Relaxed structures from a DFT study of these cases:
- N on O's site with added F near the interface of amorphous HfO2 on amorphous In2O3
- N on O's site near the interface of amorphous HfO2 on amorphous In2O3

They can include metastable forms and reference structures, such as a clean host or a free molecule. Learned potentials proposed many of the starting structures, and made any amorphous part.

A periodic cell (Hf40In52NO157, charge +1), relaxed in r2SCAN:
250
Lattice="11 0 0 0 11 0 0 0 26.2338" pbc="T T T"
O 10.876 9.492 0.014
Hf 7.718 8.127 0.225
Hf 5.617 5.457 0.341
O 9.527 7.145 0.27
O 5.827 9.449 0.28
O 10.988 4.574 0.419
O 3.915 6.417 0.518
In 9.83 0.233 0.635
O 1.063 0.836 0.571
In 1.817 5.686 0.559
O 7.73 0.875 0.749
O 2.726 3.674 0.997
O 2.775 9.683 1.109
In 5.736 0.328 1.408
In 0.768 2.908 1.409
In 4.274 8.275 1.371
O 3.792 1.268 1.604
O 6.548 7.133 1.64
O 8.667 9.343 1.673
O 9.909 1.987 1.893
In 10.736 8.323 1.892
In 7.93 2.852 2.05
O 5.598 4.582 2.12
O 1.532 7.248 2.062
In 2.13 0.154 2.451
O 6.112 2.001 2.658
In 4.202 3.057 2.711
O 1.022 4.761 2.9
O 8.255 4.682 3.093
O 0.21 10.186 3.07
O 1.385 1.958 3.289
O 5.652 10.169 3.264
O 4.271 7.493 3.359
In 7.51 9.168 3.35
In 6.499 5.928 3.462
In 10.16 5.344 3.612
O 10.027 7.465 3.738
In 2.378 6.432 3.769
In 10.311 1.425 3.913
O 8.268 1.955 4.101
O 3.519 4.502 4.184
O 7.156 7.566 4.515
O 2.708 10.555 4.498
In 6.364 0.934 4.588
O 4.376 1.982 4.668
In 1.586 3.611 4.657
O 10.443 3.418 4.776
In 4.255 9.031 4.822
In 0.815 9.58 5.027
O 7.897 10.392 4.992
O 2.258 8.038 5.258
O 6.418 4.991 5.426
In 8.304 3.582 5.476
O 1.284 5.593 5.561
O 10.749 0.472 5.694
O 9.229 5.501 5.664
In 8.958 7.53 5.662
In 4.811 3.689 5.835
In 3.238 0.854 6.138
O 6.727 2.365 6.247
O 5.136 10.669 6.195
O 1.893 2.568 6.432
O 10.384 8.895 6.472
O 4.627 7.884 6.611
In 9.025 10.565 6.674
In 10.758 4.963 6.996
In 2.638 6.712 6.968
In 6.026 6.325 7.137
O 7.572 7.907 7.193
O 4.184 5.173 7.253
O 9.661 3.121 7.439
In 0.373 1.629 7.503
O 4.242 2.301 7.499
O 1.944 10.893 7.604
In 5.763 9.322 7.819
In 6.049 1.37 7.932
O 1.555 4.999 8.133
O 7.479 10.771 8.196
O 10.041 6.465 8.303
O 10.22 0.119 8.361
In 2.979 3.603 8.529
O 1.69 7.672 8.534
In 0.403 9.258 8.542
O 7.251 5.173 8.618
In 8.237 7.199 9.114
O 5.94 7.696 9.116
O 4.795 10.915 9.089
In 8.704 3.569 9.323
O 1.52 2.159 9.355
In 2.686 0.332 9.595
O 6.662 2.387 9.645
In 0.693 6.075 9.687
O 9.556 8.891 9.673
In 8.833 10.926 9.949
O 10.433 4.41 10.045
O 4.032 4.124 10.208
In 6.013 4.462 10.198
O 1.359 9.951 10.397
O 9.378 1.888 10.609
In 5.562 0.776 10.937
In 0.379 2.89 11.076
O 3.436 7.276 11.053
In 5.464 7.961 11.136
O 7.846 7.345 11.213
O 7.814 4.335 11.308
O 3.576 1.091 11.361
O 0.38 7.144 11.423
O 6.394 9.845 11.391
O 1.629 4.713 11.558
O 5.662 5.92 11.755
In 9.626 8.295 11.797
In 1.968 8.535 11.799
In 3.599 5.348 11.967
O 9.054 10.364 11.977
In 8.328 2.683 12.427
O 6.777 1.32 12.465
O 0.936 1.585 12.733
In 7.588 5.89 12.78
O 10.227 3.677 12.896
In 0.149 5.526 12.909
In 3.012 2.198 13.055
O 4.451 3.642 13.113
O 4.654 8.964 13.183
In 7.26 10.429 13.243
O 0.188 9.022 13.27
O 9.428 6.811 13.406
In 10.477 10.969 13.371
N 3.199 8.848 13.523
O 9.233 1.566 14.009
O 7.232 3.668 14.219
O 1.597 3.891 14.232
O 3.867 5.969 14.191
O 6.423 6.261 14.517
O 3.681 0.978 14.602
Hf 0.122 2.63 14.607
O 8.759 9.426 14.567
O 0.704 6.403 14.739
In 2.308 10.361 14.742
Hf 5.32 4.326 14.81
Hf 4.547 7.861 14.924
O 6.863 0.386 15.13
O 0.551 0.529 15.129
Hf 10.435 8.039 15.09
Hf 2.332 5.445 15.532
Hf 7.926 2.243 15.61
O 9.687 3.616 15.669
O 6.319 8.535 15.696
O 1.204 8.82 15.684
O 3.57 3.844 15.958
Hf 4.899 0.593 16.215
O 5.888 2.611 16.244
O 9.161 6.495 16.2
O 3.848 9.695 16.165
O 3.287 7.108 16.401
Hf 7.18 6.862 16.461
Hf 8.05 10.063 16.459
O 9.126 0.826 16.568
O 0.889 2.451 16.606
O 5.719 5.383 16.69
O 9.969 9.247 16.831
Hf 9.387 4.728 17.298
Hf 0.074 0.797 17.402
O 1.678 5.024 17.387
Hf 2.248 8.554 17.387
O 8.029 3.23 17.482
O 6.266 10.74 17.482
O 3.628 1.153 17.633
Hf 2.56 3.11 17.68
O 7.757 8.368 17.75
O 1.422 10.392 17.922
Hf 6.231 3.997 17.997
O 0.648 7.476 18.116
O 7.651 5.624 18.241
O 4.399 3.436 18.558
O 10.579 4.455 18.813
Hf 9.94 8.623 18.823
O 8.507 10.355 18.798
O 10.063 1.571 19.037
O 1.482 1.675 18.962
Hf 6.574 9.676 19.128
O 3.142 9.049 19.205
Hf 2.903 0.149 19.396
Hf 1.198 5.825 19.372
O 5.816 7.847 19.369
O 2.126 3.891 19.65
O 3.135 6.271 19.568
O 9.04 7.22 19.89
O 4.956 10.71 19.912
Hf 0.226 2.931 20.148
O 6.132 4.468 20.074
Hf 7.135 6.404 20.219
O 10.501 9.904 20.262
Hf 8.944 0.584 20.428
Hf 4.095 3.663 20.534
Hf 4.015 7.672 20.508
O 7.206 1.787 20.594
O 0.488 7.423 20.634
O 3.664 1.695 20.784
O 7.198 10.232 21.05
O 0.284 4.908 21.192
O 1.923 10.75 21.224
O 8.431 5.13 21.274
O 9.578 2.476 21.35
Hf 5.624 0.768 21.536
O 5.474 6.653 21.5
Hf 0.847 9.09 21.737
Hf 7.454 3.481 21.83
Hf 9.897 6.526 21.841
O 1.087 2.461 22.002
O 3.197 4.713 21.985
O 7.8 7.58 21.996
O 2.777 8.062 22.044
O 5.375 2.844 22.144
O 9.328 0.114 22.38
O 10.011 8.515 22.641
O 4.258 10.92 22.735
Hf 2.474 1.061 22.833
Hf 8.05 9.55 22.89
Hf 1.32 4.44 23.026
O 6.459 4.781 23.187
O 0.659 6.459 23.201
Hf 10.232 1.777 23.294
Hf 6.476 6.802 23.378
O 6.787 0.317 23.515
O 8.209 2.774 23.519
Hf 4.442 4.395 23.622
O 6.159 8.832 23.634
O 0.818 0.591 23.841
O 3 2.817 23.82
O 1.156 9.033 23.823
O 9.226 6.266 23.896
O 10.758 3.646 24.013
O 4.554 6.435 23.951
Hf 2.623 7.306 24.007
O 2.5 5.221 24.515
Hf 5.032 10.299 24.539
Hf 10.475 7.862 24.687
O 8.583 9.001 24.802
O 3.148 0.428 24.871
O 3.526 8.906 24.925
O 9.358 1.117 25.027
Hf 7.433 1.767 25.107
In 9.406 4.74 25.333
O 6.894 6.554 25.407
O 5 3.868 25.507
O 5.495 1.109 25.596
O 1.279 7.36 25.607
Hf 1.776 10.098 25.552
In 3.559 2.237 25.884
O 7.83 3.607 26.199

A periodic cell (Hf40In52NO157, charge +2, net moment 1 μB), relaxed in r2SCAN:
250
Lattice="11 0 0 0 11 0 0 0 26.2338" pbc="T T T"
O 10.884 9.492 0.007
Hf 7.726 8.127 0.227
Hf 5.601 5.467 0.332
O 9.535 7.153 0.28
O 5.834 9.454 0.275
O 10.985 4.581 0.414
O 3.905 6.428 0.522
In 9.834 0.228 0.644
O 1.067 0.841 0.561
In 1.812 5.691 0.58
O 7.733 0.875 0.754
O 2.729 3.679 0.99
O 2.785 9.691 1.102
In 5.737 0.332 1.403
In 0.77 2.906 1.382
In 4.282 8.283 1.375
O 3.799 1.277 1.596
O 6.535 7.153 1.642
O 8.667 9.351 1.67
O 9.911 1.999 1.884
In 10.738 8.332 1.885
In 7.928 2.853 2.04
O 5.602 4.588 2.107
O 1.536 7.27 2.067
In 2.135 0.165 2.436
O 6.113 2.006 2.659
In 4.206 3.066 2.699
O 1.017 4.781 2.884
O 0.206 10.204 3.045
O 8.241 4.676 3.109
O 1.387 1.974 3.273
In 7.494 9.17 3.334
O 5.639 10.173 3.258
O 4.275 7.494 3.366
In 6.474 5.941 3.456
In 10.151 5.361 3.586
O 10.03 7.482 3.736
In 2.38 6.451 3.77
In 10.32 1.455 3.901
O 8.275 1.958 4.101
O 3.528 4.513 4.17
O 7.149 7.572 4.509
O 2.707 10.567 4.481
In 6.36 0.944 4.583
In 1.598 3.627 4.628
O 4.376 1.991 4.663
O 10.453 3.446 4.793
In 4.248 9.043 4.816
In 0.807 9.594 4.992
O 7.871 10.39 4.986
O 2.249 8.062 5.265
In 8.275 3.608 5.436
O 6.4 5 5.421
O 1.302 5.612 5.545
O 9.208 5.517 5.636
O 10.757 0.489 5.67
In 8.949 7.546 5.652
In 4.799 3.693 5.834
In 3.237 0.868 6.118
O 6.723 2.374 6.247
O 5.129 10.679 6.195
O 1.91 2.599 6.412
O 10.375 8.921 6.452
O 4.617 7.89 6.608
In 9.017 10.606 6.639
In 10.757 4.953 6.924
In 2.63 6.734 6.969
In 6.015 6.329 7.124
O 4.169 5.181 7.25
O 7.553 7.919 7.181
O 9.671 3.139 7.45
In 0.378 1.666 7.468
O 4.239 2.301 7.517
O 1.952 10.921 7.582
In 5.772 9.338 7.786
In 6.057 1.393 7.95
O 1.529 5.012 8.113
O 10.012 6.452 8.246
O 7.486 10.787 8.204
O 10.223 0.151 8.308
In 2.979 3.639 8.515
In 0.394 9.287 8.462
O 7.233 5.197 8.631
O 1.69 7.698 8.563
In 8.229 7.21 9.089
O 5.928 7.728 9.103
O 4.814 10.916 9.123
O 1.508 2.202 9.333
In 8.709 3.6 9.317
In 2.687 0.393 9.561
In 0.627 6.086 9.629
O 9.553 8.901 9.646
O 6.694 2.406 9.651
In 8.899 10.969 9.91
O 10.397 4.457 10.122
O 4.019 4.169 10.201
In 6.008 4.44 10.208
O 1.269 10.057 10.303
O 9.413 1.908 10.61
In 5.529 0.73 10.979
In 0.392 2.901 11.072
O 3.425 7.284 11.146
In 5.464 7.896 11.104
O 7.801 7.363 11.196
O 3.554 1.159 11.342
O 7.807 4.348 11.325
O 0.343 7.145 11.375
O 1.627 4.693 11.592
In 1.887 8.575 11.585
O 6.084 9.775 11.721
O 5.646 5.899 11.784
In 9.587 8.294 11.774
O 9.001 10.357 11.941
In 3.583 5.334 11.993
O 6.809 1.299 12.429
In 8.336 2.69 12.419
O 0.926 1.568 12.734
In 7.569 5.893 12.791
O 10.234 3.664 12.92
In 0.117 5.529 12.866
In 3.002 2.202 13.082
O 4.45 3.647 13.138
O 0.146 9.017 13.231
N 3.046 9.41 13.178
In 7.299 10.443 13.287
In 10.486 10.976 13.302
O 9.408 6.81 13.388
O 4.206 8.807 13.434
O 9.218 1.542 13.995
O 7.23 3.679 14.229
O 3.848 5.993 14.235
O 1.631 3.831 14.256
O 6.413 6.29 14.549
Hf 0.117 2.611 14.609
O 8.755 9.408 14.586
O 3.678 1.012 14.658
O 0.707 6.375 14.694
Hf 5.319 4.33 14.83
In 2.264 10.437 14.899
O 0.483 0.51 15.133
Hf 4.626 7.792 15.131
Hf 10.454 8.037 15.06
O 6.875 0.387 15.151
Hf 2.313 5.408 15.53
Hf 7.939 2.246 15.611
O 1.266 8.736 15.643
O 9.694 3.593 15.674
O 6.367 8.514 15.776
O 3.59 3.85 15.983
O 3.868 9.625 16.098
Hf 4.938 0.627 16.227
O 9.22 6.468 16.202
O 5.897 2.601 16.252
Hf 7.264 6.833 16.504
O 3.33 7.056 16.495
Hf 8.082 10.066 16.482
O 9.126 0.832 16.578
O 0.903 2.417 16.611
O 5.75 5.392 16.709
O 10.018 9.261 16.819
Hf 9.423 4.696 17.315
Hf 0.073 0.78 17.42
O 1.648 4.998 17.381
Hf 2.225 8.503 17.427
O 8.037 3.221 17.485
O 6.262 10.701 17.484
O 3.653 1.136 17.642
Hf 2.566 3.093 17.695
O 7.836 8.345 17.777
O 1.485 10.391 17.837
Hf 6.248 3.996 18.017
O 0.635 7.454 18.128
O 7.696 5.61 18.252
O 4.414 3.423 18.56
O 10.589 4.425 18.84
Hf 9.923 8.605 18.817
O 8.512 10.358 18.788
O 1.492 1.644 18.969
O 10.071 1.563 19.044
Hf 6.582 9.659 19.141
O 3.143 9.034 19.203
Hf 2.924 0.131 19.404
Hf 1.203 5.8 19.4
O 5.834 7.824 19.352
O 2.141 3.871 19.649
O 3.135 6.27 19.558
O 9.057 7.204 19.91
O 4.968 10.678 19.926
O 6.145 4.463 20.077
Hf 0.242 2.905 20.167
Hf 7.152 6.395 20.244
O 10.523 9.885 20.233
Hf 8.949 0.576 20.433
Hf 4.114 3.64 20.541
Hf 4.028 7.655 20.513
O 7.216 1.775 20.592
O 0.511 7.393 20.65
O 3.681 1.674 20.78
O 7.219 10.217 21.048
O 0.304 4.883 21.203
O 1.934 10.732 21.222
O 8.449 5.11 21.279
O 9.589 2.457 21.359
O 5.485 6.652 21.506
Hf 5.643 0.75 21.552
Hf 0.858 9.072 21.735
Hf 7.471 3.465 21.838
Hf 9.913 6.506 21.855
O 1.103 2.439 22.008
O 3.214 4.701 21.979
O 7.809 7.563 22.001
O 2.79 8.044 22.044
O 5.39 2.827 22.146
O 9.348 0.092 22.374
O 10.023 8.499 22.638
O 4.266 10.902 22.733
Hf 2.487 1.043 22.838
Hf 8.064 9.536 22.893
Hf 1.338 4.42 23.038
O 6.47 4.773 23.179
O 0.663 6.436 23.215
Hf 10.245 1.754 23.304
Hf 6.494 6.792 23.395
O 6.795 0.311 23.499
O 8.227 2.768 23.526
Hf 4.454 4.388 23.622
O 6.173 8.823 23.635
O 0.831 0.569 23.846
O 3.007 2.809 23.815
O 1.167 9.016 23.82
O 9.226 6.257 23.901
O 10.775 3.622 24.019
O 4.574 6.424 23.968
Hf 2.634 7.294 24.015
O 2.519 5.212 24.512
Hf 5.04 10.286 24.542
Hf 10.485 7.851 24.693
O 8.592 8.99 24.8
O 3.159 0.423 24.868
O 3.534 8.899 24.923
O 9.361 1.09 25.025
Hf 7.441 1.758 25.11
In 9.409 4.717 25.319
O 6.909 6.543 25.418
O 5.008 3.864 25.507
Hf 1.782 10.094 25.545
O 5.504 1.105 25.586
O 1.288 7.352 25.611
In 3.565 2.236 25.879
O 7.842 3.589 26.193

A periodic cell (Hf40In52NO157, charge +2, net moment 1 μB), relaxed in r2SCAN:
250
Lattice="11 0 0 0 11 0 0 0 26.2338" pbc="T T T"
O 10.885 9.491 0.004
Hf 7.724 8.131 0.226
Hf 5.564 5.487 0.325
O 9.529 7.164 0.29
O 5.829 9.467 0.264
O 10.979 4.576 0.408
O 3.876 6.453 0.525
In 9.832 0.231 0.647
O 1.056 0.843 0.56
In 1.791 5.7 0.612
O 7.726 0.873 0.75
O 2.714 3.688 0.989
O 2.783 9.693 1.105
In 5.719 0.349 1.392
In 0.756 2.91 1.395
In 4.29 8.297 1.406
O 3.776 1.285 1.586
O 6.494 7.182 1.635
O 8.658 9.356 1.666
O 9.897 2.001 1.888
In 10.723 8.341 1.897
In 7.917 2.868 2.042
O 5.573 4.612 2.1
O 1.522 7.282 2.087
In 2.116 0.168 2.441
O 6.089 2.026 2.643
In 4.178 3.081 2.693
O 0.997 4.788 2.888
O 8.211 4.697 3.128
O 0.186 10.209 3.054
O 5.608 10.18 3.233
O 1.363 1.977 3.284
In 7.476 9.202 3.329
O 4.261 7.503 3.398
In 6.431 5.976 3.453
In 10.134 5.37 3.604
O 10.019 7.487 3.747
In 2.354 6.464 3.797
In 10.288 1.459 3.914
O 8.245 1.978 4.087
O 3.491 4.533 4.169
O 7.136 7.601 4.502
O 2.668 10.575 4.488
In 6.322 0.962 4.568
O 4.329 2.018 4.647
In 1.566 3.63 4.646
O 10.417 3.458 4.783
In 4.225 9.069 4.839
In 0.774 9.605 5.017
O 7.863 10.427 4.956
O 2.223 8.073 5.292
In 8.241 3.647 5.406
O 6.363 5.049 5.412
O 1.277 5.614 5.566
In 8.923 7.557 5.647
O 10.713 0.49 5.689
O 9.199 5.529 5.674
In 4.766 3.734 5.817
In 3.183 0.894 6.115
O 6.677 2.432 6.201
O 5.08 10.71 6.167
O 1.827 2.594 6.439
O 10.345 8.917 6.476
O 4.592 7.935 6.638
In 8.979 10.605 6.65
In 10.748 4.945 6.964
In 2.597 6.763 7.003
In 5.987 6.365 7.122
O 7.537 7.906 7.205
O 4.154 5.216 7.262
In 0.316 1.623 7.524
O 4.196 2.353 7.476
O 9.659 3.135 7.472
O 1.876 10.924 7.591
In 6.008 1.409 7.868
In 5.708 9.367 7.856
O 1.533 5.048 8.139
O 7.398 10.8 8.08
O 10.073 6.463 8.286
O 10.115 0.126 8.387
In 2.949 3.648 8.524
In 0.334 9.28 8.522
O 7.26 5.201 8.6
O 1.712 7.731 8.639
O 4.723 10.994 9.026
In 8.27 7.173 9.06
O 5.846 7.711 9.146
In 8.695 3.561 9.338
O 1.495 2.205 9.375
In 2.679 0.399 9.547
O 6.611 2.437 9.602
In 0.66 6.086 9.706
O 9.521 8.867 9.694
In 8.64 10.853 9.974
O 10.411 4.425 10.118
O 4.012 4.181 10.212
In 5.999 4.536 10.155
O 1.254 10.111 10.344
O 9.303 1.861 10.626
In 5.578 0.898 10.866
O 6.707 10.098 10.883
In 0.317 2.846 11.095
O 7.867 7.254 11.18
In 5.838 8.096 11.179
O 7.764 4.319 11.323
O 3.579 1.051 11.368
O 0.379 7.227 11.42
O 1.679 4.875 11.546
O 5.62 5.966 11.714
O 3.637 7.817 11.824
In 9.56 8.28 11.824
In 1.65 8.85 11.847
O 9.047 10.333 12.042
In 3.658 5.273 12.068
In 8.28 2.656 12.424
O 6.692 1.305 12.54
O 0.921 1.583 12.761
In 7.574 5.838 12.828
O 10.241 3.699 12.894
In 0.163 5.554 12.905
In 3.009 2.16 13.05
N 3.326 8.432 13.064
O 4.489 3.582 13.15
O 5.912 8.75 13.208
In 7.205 10.376 13.207
O 0.131 9.026 13.326
O 9.418 6.804 13.42
In 10.364 10.944 13.499
O 9.239 1.627 14.017
O 7.27 3.71 14.212
O 1.647 3.908 14.218
O 3.943 5.961 14.167
Hf 0.147 2.673 14.597
O 6.459 6.247 14.592
O 8.85 9.431 14.643
O 3.596 1.02 14.661
Hf 4.806 7.927 14.746
Hf 5.359 4.322 14.848
O 0.722 6.38 14.753
O 6.944 0.384 15.147
Hf 10.46 8.02 15.138
O 0.453 0.561 15.173
In 2.253 10.553 15.279
Hf 2.401 5.478 15.521
Hf 7.98 2.258 15.612
O 1.317 8.736 15.628
O 9.724 3.644 15.674
O 4.109 9.694 15.728
O 6.423 8.504 15.868
O 3.606 3.853 15.966
Hf 5.035 0.63 16.15
O 5.936 2.606 16.216
O 9.205 6.51 16.245
O 3.41 7.157 16.328
Hf 8.106 10.063 16.49
O 9.147 0.85 16.589
O 0.92 2.426 16.62
Hf 7.212 6.834 16.555
O 5.766 5.331 16.745
O 10.095 9.336 16.881
Hf 9.428 4.724 17.32
Hf 0.086 0.763 17.423
O 1.739 5.035 17.374
Hf 2.237 8.355 17.421
O 8.072 3.221 17.489
O 6.268 10.705 17.489
O 3.721 1.111 17.586
O 1.665 10.41 17.597
Hf 2.601 3.101 17.656
O 7.907 8.351 17.824
Hf 6.284 3.967 18.05
O 0.609 7.415 18.096
O 7.702 5.595 18.301
O 4.442 3.385 18.559
O 10.633 4.417 18.807
Hf 9.913 8.596 18.832
O 8.519 10.382 18.799
O 1.52 1.596 18.951
O 10.092 1.564 19.041
O 3.137 9.038 19.139
Hf 6.606 9.647 19.133
Hf 2.98 0.122 19.349
O 5.855 7.805 19.324
Hf 1.216 5.78 19.403
O 3.125 6.343 19.486
O 2.167 3.857 19.628
O 9.061 7.193 19.943
O 4.976 10.616 19.947
O 6.143 4.451 20.107
Hf 0.269 2.888 20.151
O 10.572 9.899 20.193
Hf 7.154 6.387 20.266
Hf 8.955 0.589 20.431
Hf 4.135 3.601 20.539
Hf 4.042 7.685 20.49
O 7.22 1.772 20.586
O 0.518 7.393 20.625
O 3.718 1.64 20.754
O 7.234 10.206 21.046
O 0.319 4.87 21.184
O 1.972 10.711 21.194
O 8.461 5.097 21.289
O 9.608 2.454 21.353
O 5.474 6.679 21.503
Hf 5.661 0.724 21.562
Hf 0.879 9.068 21.724
Hf 7.472 3.46 21.844
Hf 9.924 6.497 21.855
O 1.126 2.425 21.984
O 3.231 4.693 21.951
O 7.809 7.55 22.02
O 2.798 8.039 22.027
O 5.396 2.802 22.161
O 9.359 0.082 22.361
O 10.03 8.495 22.625
O 4.272 10.893 22.734
Hf 2.495 1.024 22.819
Hf 8.072 9.528 22.891
Hf 1.353 4.407 23.023
O 6.465 4.779 23.162
O 0.684 6.428 23.187
Hf 10.251 1.742 23.299
Hf 6.48 6.798 23.405
O 6.803 0.307 23.49
O 8.237 2.771 23.53
Hf 4.453 4.38 23.615
O 6.173 8.826 23.635
O 0.836 0.555 23.823
O 3.007 2.801 23.797
O 1.169 9.005 23.815
O 9.251 6.25 23.908
O 10.793 3.609 24.004
O 4.571 6.419 23.977
Hf 2.628 7.284 24.011
O 2.526 5.201 24.491
Hf 5.036 10.28 24.551
Hf 10.483 7.851 24.695
O 8.592 8.984 24.797
O 3.155 0.423 24.865
O 3.527 8.898 24.915
O 9.364 1.076 25.016
Hf 7.443 1.751 25.111
In 9.415 4.694 25.304
O 6.907 6.539 25.421
O 4.997 3.871 25.505
Hf 1.784 10.091 25.546
O 5.498 1.114 25.572
O 1.279 7.333 25.605
In 3.55 2.241 25.872
O 7.851 3.575 26.188

A periodic cell (Hf40In52NO157, charge +2, net moment 1 μB), relaxed in r2SCAN:
250
Lattice="11 0 0 0 11 0 0 0 26.2338" pbc="T T T"
O 10.905 9.512 0.009
Hf 7.721 8.171 0.225
O 5.846 9.516 0.247
Hf 5.458 5.566 0.252
O 9.529 7.21 0.322
O 10.934 4.6 0.421
O 1.066 0.873 0.539
O 3.788 6.54 0.549
In 9.83 0.239 0.645
O 7.729 0.883 0.745
In 1.728 5.744 0.729
O 2.691 3.726 0.982
O 2.795 9.737 1.108
In 0.743 2.913 1.339
In 5.713 0.398 1.365
In 4.31 8.36 1.443
O 3.772 1.332 1.571
O 6.424 7.311 1.663
O 8.648 9.393 1.678
O 9.891 2.023 1.865
In 10.687 8.4 1.912
In 7.914 2.896 2.001
O 5.525 4.695 2.04
O 1.487 7.379 2.147
In 2.113 0.211 2.427
O 6.078 2.087 2.616
In 4.167 3.144 2.658
O 0.985 4.875 2.872
O 8.17 4.728 3.114
O 0.158 10.281 3.053
O 5.567 10.222 3.203
O 1.35 2.029 3.257
In 7.418 9.217 3.307
In 6.379 6.02 3.423
O 4.222 7.549 3.44
In 10.096 5.418 3.566
In 2.323 6.54 3.842
O 9.976 7.529 3.752
In 10.28 1.5 3.888
O 8.235 2.008 4.061
O 3.474 4.583 4.157
In 6.298 1.006 4.532
O 7.09 7.628 4.507
O 2.642 10.616 4.468
O 4.309 2.063 4.617
In 1.55 3.682 4.61
O 10.401 3.516 4.752
In 4.189 9.119 4.858
O 7.81 10.452 4.939
In 0.744 9.668 5.013
In 8.2 3.694 5.35
O 6.322 5.092 5.391
O 2.178 8.141 5.361
O 1.272 5.66 5.573
In 8.883 7.595 5.636
O 10.677 0.538 5.674
O 9.161 5.567 5.652
In 4.729 3.78 5.799
In 3.155 0.949 6.08
O 5.048 10.751 6.15
O 6.654 2.472 6.168
O 1.794 2.644 6.411
O 10.302 8.967 6.469
In 8.929 10.667 6.624
O 4.553 7.974 6.654
In 10.72 4.963 6.917
In 5.961 6.41 7.096
In 2.568 6.82 7.056
O 7.504 7.942 7.207
O 4.134 5.259 7.283
O 4.169 2.397 7.448
In 0.287 1.663 7.501
O 9.635 3.168 7.461
O 1.852 10.967 7.544
In 5.987 1.459 7.839
In 5.68 9.421 7.847
O 1.508 5.087 8.122
O 7.365 10.842 8.076
O 10.042 6.473 8.26
O 10.063 0.175 8.361
In 2.928 3.686 8.513
In 0.279 9.328 8.464
O 7.23 5.259 8.605
O 1.68 7.777 8.752
O 4.708 0.059 9.006
In 8.252 7.21 9.05
O 5.785 7.786 9.15
O 1.463 2.25 9.343
In 8.64 3.559 9.325
In 2.667 0.461 9.504
O 6.606 2.512 9.559
In 0.58 6.041 9.693
O 9.496 8.896 9.701
In 8.624 10.878 9.985
O 10.346 4.397 10.142
In 5.954 4.622 10.141
O 4.003 4.096 10.231
O 1.149 10.252 10.244
O 9.25 1.876 10.639
In 5.562 0.992 10.846
O 6.667 10.165 10.888
In 0.277 2.798 11.092
O 7.809 7.289 11.161
In 5.788 8.19 11.168
O 3.563 1.078 11.336
O 7.659 4.369 11.39
O 0.246 7.181 11.386
O 1.648 4.931 11.511
In 1.535 8.782 11.527
O 5.447 6.095 11.649
In 9.498 8.297 11.86
In 3.617 5.155 12.103
O 3.501 8.453 12.065
O 9.019 10.329 12.073
O 6.679 1.351 12.526
In 8.275 2.701 12.47
O 0.955 1.578 12.736
In 7.494 5.937 12.806
O 10.245 3.67 12.897
In 0.127 5.53 12.904
In 3.033 2.122 13.077
O 4.537 3.537 13.155
O 6.007 8.665 13.223
O 0.325 9.066 13.242
In 7.146 10.414 13.183
O 9.4 6.813 13.422
N 3.422 8.786 13.39
In 10.316 10.855 13.608
O 9.265 1.592 14.017
O 3.923 5.95 14.123
O 1.69 3.86 14.176
O 7.292 3.609 14.286
O 3.699 0.849 14.557
Hf 0.199 2.603 14.583
O 6.447 6.167 14.597
O 8.957 9.371 14.639
O 0.743 6.33 14.735
In 2.31 10.244 14.655
Hf 4.838 7.838 14.8
Hf 5.4 4.222 14.888
O 6.964 0.298 15.146
O 0.62 0.485 15.135
Hf 10.479 7.949 15.187
Hf 2.423 5.436 15.518
Hf 8.001 2.159 15.645
O 9.764 3.56 15.684
O 1.291 8.728 15.666
O 3.629 3.8 15.946
O 6.464 8.44 15.863
O 3.979 9.598 15.935
Hf 4.969 0.51 16.183
O 9.238 6.431 16.246
O 5.947 2.518 16.252
O 3.462 7.074 16.32
Hf 8.137 9.978 16.512
O 9.23 0.738 16.555
O 0.981 2.41 16.581
Hf 7.259 6.769 16.591
O 5.816 5.256 16.759
O 10.07 9.16 16.898
Hf 9.462 4.637 17.32
Hf 0.192 0.739 17.396
O 1.79 4.998 17.378
Hf 2.376 8.455 17.362
O 8.112 3.128 17.514
O 6.3 10.638 17.477
O 3.706 1.063 17.596
Hf 2.635 3.063 17.671
O 7.892 8.271 17.857
O 1.556 10.321 17.866
Hf 6.326 3.89 18.072
O 0.765 7.421 18.102
O 7.746 5.523 18.311
O 4.475 3.337 18.565
O 10.683 4.392 18.799
O 8.553 10.322 18.786
O 1.567 1.612 18.938
Hf 10.035 8.545 18.882
O 10.152 1.511 19.022
Hf 6.631 9.612 19.146
O 3.254 8.976 19.17
Hf 2.985 0.077 19.384
Hf 1.282 5.778 19.378
O 5.878 7.776 19.399
O 2.195 3.835 19.636
O 3.213 6.221 19.587
O 9.118 7.139 19.934
O 5.018 10.66 19.916
Hf 0.301 2.872 20.141
O 6.17 4.432 20.112
Hf 7.189 6.363 20.271
O 10.553 9.875 20.278
Hf 9 0.549 20.41
Hf 4.146 3.603 20.538
O 7.253 1.755 20.57
O 0.543 7.412 20.612
Hf 4.074 7.619 20.555
O 3.712 1.638 20.789
O 7.255 10.193 21.045
O 0.354 4.878 21.174
O 1.991 10.677 21.206
O 9.637 2.433 21.33
O 8.486 5.081 21.315
Hf 5.684 0.723 21.545
O 5.521 6.619 21.573
Hf 7.501 3.433 21.835
Hf 0.902 9.048 21.768
Hf 9.953 6.486 21.856
O 1.144 2.415 21.986
O 3.261 4.684 21.965
O 7.845 7.55 21.998
O 2.82 7.988 22.088
O 5.427 2.794 22.153
O 9.364 0.083 22.367
O 10.051 8.483 22.653
O 4.3 10.869 22.718
Hf 2.536 1.023 22.809
Hf 8.09 9.523 22.885
Hf 1.375 4.408 23.016
O 6.517 4.737 23.207
O 0.657 6.41 23.216
Hf 10.283 1.725 23.282
Hf 6.589 6.753 23.435
O 6.822 0.284 23.485
O 8.281 2.746 23.513
Hf 4.489 4.373 23.609
O 6.207 8.787 23.654
O 0.868 0.525 23.804
O 3.032 2.796 23.795
O 9.19 6.259 23.912
O 1.189 8.972 23.855
O 10.819 3.596 24.005
O 4.669 6.383 24.117
Hf 2.663 7.266 24.081
O 2.563 5.199 24.46
Hf 5.064 10.272 24.539
Hf 10.487 7.844 24.718
O 8.608 8.999 24.805
O 3.181 0.425 24.851
O 3.548 8.902 24.938
O 9.393 1.062 25.008
Hf 7.468 1.733 25.089
In 9.41 4.665 25.261
O 5.51 1.133 25.543
O 4.98 3.881 25.522
O 6.946 6.535 25.484
Hf 1.8 10.112 25.535
O 1.266 7.295 25.629
In 3.547 2.258 25.859
O 7.878 3.539 26.152
